crystal  symmetry  system  functional  calculated band gap [eV]
tetragonal VWFe₂  P4/mmm, tetragonal  -  PBEsol+SOC  0.00
trigonal PtSSe  P3̄m1, trigonal  two-dimensional crystal, 1-layer  r²SCAN+D3(BJ)  1.78
Hf2Au3  P4/nmm  -  TM  0.00
tetragonal ordered InP₀.₅Sb₀.₅  I4̄2d, tetragonal  (110) slab, 8.8 Å slab  HISS  1.82
orthorhombic ScIn₂N₃  Immm, orthorhombic  (010) slab, 9.3 Å slab  HSEsol  1.58
tetragonal La₃Ta₂N₆  I4/mmm, tetragonal  (101) slab, 4.0 Å slab  r²SCAN+SOC  0.00
trigonal SrCaNi₃  P3m1, trigonal  -  HSE  0.00
monoclinic Sr₃CoC₃P₂N  Pm, monoclinic  -  HSE  0.79